According to r2SCAN+rVV10, a surface Ge atom (bonded to 3 Ge, and to Ru of the adsorbate; 1.2 Å below the adsorbate-free surface's top heavy atom; one of 2 alike) beside reacted RuO4 (split into GeHO3Ru (with GeH from the slab, on Ge) and O (on Ge)) on Ge(100)-(2×1) with the dangling bond of every dimer atom saturated by one H (adsorbed at an areal density of 0.78/nm²) (remark: other products may be lower) has a minimum Ge–Ge bond length of 2.45 Å, a Ge-Ge bond length (max) of 2.49 Å and a bond length between surface Ge and adsorbate Ru of 2.53 Å.